Pt2Ga3 [P-3m1, #164]; r2SCAN meta-GGA; heat of formation: -0.64 eV per atom
ZrGeC2 [R3m]; DFT (PBE) (remark: doubtful: it includes the strain energy of another functional's geometry); heat of formation: 0.24 eV per atom
TaVAl6 [Cmmm, #65]; DFT (PBEsol); heat of formation: -0.30 eV per atom
TiNbC [R3m, #160]; optB88-vdW (remark: doubtful: it includes the strain energy of another functional's geometry); heat of formation: -0.63 eV per atom
RhCuAl2 [P4/mmm, #123]; DFT-LDA; heat of formation: -0.66 eV per atom
BeHgS2 [P3m1]; DFT (PBEsol); heat of formation: -0.49 eV per atom
CoTi3 [P4/mmm, #123]; PET-OMat-S (machine-learned potential); heat of formation: -0.20 eV per atom
TiWMoC2 [R3m]; DFT (PBEsol); heat of formation: -0.28 eV per atom
inverse perovskite Sc3InC; PET-OMat-S (machine-learned potential); heat of formation: -0.70 eV per atom
Hg2ZnTe3 [I-4m2, #119]; LAK; heat of formation: -0.21 eV per atom
WVN2 [P-6m2, #187]; DFT (PBEsol); heat of formation: -0.90 eV per atom
HfTiC [R3m, #160]; r2SCAN meta-GGA; heat of formation: -0.76 eV per atom
ordered Hf0.75Zr0.25C [Pm-3m, #221]; PET-OMAD-S (machine-learned potential); heat of formation: -0.99 eV per atom
Ba2MoWO8 [I-4]; LAK (remark: doubtful: it includes the strain energy of another functional's geometry); heat of formation: -2.93 eV per atom
L12 Pd3Sn [Pm-3m, #221]; r2SCAN meta-GGA (remark: doubtful: it includes the strain energy of another functional's geometry); heat of formation: -0.49 eV per atom
ThCr2Si2-type BaCu2S2; DFT (PBEsol); heat of formation: -1.01 eV per atom
HfZrCN [P3m1, #156]; SevenNet-l3i5 (machine-learned potential); heat of formation: -1.26 eV per atom
ZrTiW2N4 [I-4m2]; DFT (PBE) (remark: doubtful: it includes the strain energy of another functional's geometry); heat of formation: -0.76 eV per atom
ScInAlN3 [P3m1, #156]; DFT (PBEsol); heat of formation: -1.01 eV per atom
Al3P2Sb [Imm2, #44]; TPSS; heat of formation: -0.43 eV per atom
Pb3CdTe4 [R-3m, #166]; DFT (PBE) (remark: doubtful: it includes the strain energy of another functional's geometry); heat of formation: -0.36 eV per atom
ordered Cd0.5Zn0.5O [I41/amd, #141]; DFT-LDA (remark: doubtful: it includes the strain energy of another functional's geometry); heat of formation: -1.28 eV per atom
ordered Si0.5Ge0.5 [Pmma, #51]; DFT (PBE); heat of formation: 0.02 eV per atom
Ti2VCN2 [P3m1, #156]; PET-MAD-S 1.6 (machine-learned potential); heat of formation: -1.49 eV per atom
YRu2Si2 [I4/mmm, #139]; LAK; heat of formation: -0.95 eV per atom
Al3PSb2 [I-4m2]; PW91; heat of formation: -0.31 eV per atom
sodium azide (NaN3) [R-3m, #166]; AM05; heat of formation: -0.10 eV per atom; vs experiment: formation enthalpy = 21.25 kJ/mol (298 K)
Y4PS3 [Pm-3m]; DFT-LDA; heat of formation: -2.20 eV per atom
ordered W0.5Mo0.5 [P21/m, #11]; PET-OMAD-S (machine-learned potential); heat of formation: 0.00 eV per atom
ZrVC2 [R-3m]; DFT (PBE); heat of formation: -0.62 eV per atom
SrZn2P2 [P-3m1, #164]; PET-OMat-S (machine-learned potential); heat of formation: -0.70 eV per atom
Cs4ClF3 [Pm-3m, #221]; DFT (PBEsol); heat of formation: -2.42 eV per atom